Calculated properties

- a shorted capacitor of polar (Pca21) Hf0.5Zr0.5O2 (001) between Mo(110) electrodes, 8 cation planes thick, ordered alloy, bcc Mo strained to fit the film, abrupt single-domain model, polarization counted from cubic fluorite, with 1/2 H added for each outermost cation at its top interface, polarized toward the top interface, planes counted from the interface that the polarization points away from: r2SCAN+rVV10 (remark: not checked against measurements) out-of-plane polar cation–anion displacement in cation layer 2 0.28 Å, out-of-plane polar cation–anion displacement in cation layer 3 0.30 Å, out-of-plane polar cation–anion displacement in cation layer 4 0.30 Å, out-of-plane polar cation–anion displacement in cation layer 5 0.30 Å, out-of-plane polar cation–anion displacement in cation layer 6 0.31 Å, out-of-plane polar cation–anion displacement in cation layer 7 0.31 Å